Computed values

Crystal & Space group & System & Functional & Work function Φ [eV] \\
\hline
NiRuSi4(11-20) surface & #166 & t_film = 3.9 Å & DFT (PBE) & 4.63 \\
CNTi2(10-10) surface & #166 & t_film = 5.2 Å & rev-vdW-DF2 & 4.20 \\